DFT results

* Al substituting for Mo at the (114)[1-10] symmetric tilt grain boundary in C11b MoSi2, substituting on the most compressed Mo site, one solute atom per 0.81 nm²: r2SCAN (remark: not checked against measurements) segregation energy from a substitutional site in bulk MoSi2 (negative if bound) -0.75 eV